compound	space group	method	remark	total magnetic moment per atom [μB/atom]
S5Se2TeZn8	#111	r2SCAN	-	0.00
CuLiMg3S4	#160	r2SCAN	-	0.00
Bi3Sc6Sr	#99	r2SCAN	the magnetic order is undecided	0.00
GaIr4Pr	#51	r2SCAN	4f moments left out	0.00
ZnGa2GeP4	I-4	r2SCAN	-	0.00
fcc La	Fm-3m	r2SCAN	-	0.00
As4BeGa2Si	#121	r2SCAN	-	0.00
Cd2GeN4Sn	#82	r2SCAN	-	0.00